{"formula": "Y substituting for Hf at the (110) twin boundary in monoclinic HfO2", "case": "solute on the Hf sublattice 1.8 Å from the boundary plane, charge state -1, coverage one atom per 1.15 nm²", "xc": "r2SCAN", "remark": "not checked against measurements; no finite-size charge correction", "segregation energy from a substitutional site in bulk HfO2 (negative if bound) [eV]": -0.08}